{"compound": "InAl₃N₄ (indium aluminum nitride)", "space_group": "Amm2", "system": "(001) biaxial strain, ε_∥ = +3%, ε_⊥ = 0", "method": "DFT-HSE06", "calculated minimum direct band gap [eV]": 2.907}
{"compound": "Cu₂InScO₄ (copper indium scandium oxide)", "space_group": "P2/m", "method": "DFT-r2SCAN", "atomic volume [A^3/atom]": 13}
{"compound": "Zr₃SeTe₅", "space_group": "P3m1", "system": "(0001) biaxial strain, ε_∥ = +1.6%, ε_⊥ = 0", "method": "r2SCAN+rVV10", "mean density of states in a window of roughly ±0.2 eV centred on E_F [states/eV per atom]": 0.177}
{"compound": "Ga₅NP₃As", "space_group": "Imm2", "method": "DFT-PBEsol", "effective mass of electrons [mₑ]": 0.07}